DFT results

S on Si's site with added H near the interface of Si3N4 on Si(001), 3.3 Å into the Si from interface 1 by HSE06 (remark: one site in one model; not checked against measurements) -> binding energy (positive if bound) relative to interstitial H 8.5 Å into the Si (Fermi level at the VBM of Si) 0.27 eV, binding energy (positive if bound) relative to interstitial H 8.5 Å into the Si (Fermi level at mid-gap of Si) 1.40 eV